DFT results

Compound  System  Method  Mean distance to the nearest neighbour [Å]  Height between the outermost atoms [Å]  Lattice constant a [Å]  Lattice constant b [Å]  Mean distance from the Ge site to its 3 nearest neighbours [Å]
Ge2SSe  sheet  rev-vdW-DF2  2.482  7.813  3.801  4.347  2.533